Computed values

* gas-phase dissociation SiMe2(tBu) → SiMe(tBu) + CH3: CCSD(T)//ωB97X-D3(BJ) (remark: not checked against measurements) 0 K bond dissociation energy 2.70 eV